According to PBEsol+D3(BJ)-ATM, VZnGa (P63/mmc) (at 3 GPa) has an average volume per atom of 13.1 Å^3/atom.
At the HSE06+D3(BJ) level, trigonal VWS2Se2 (P-3m1, no. 164) shows an average volume per atom of 17.6 Å^3/atom.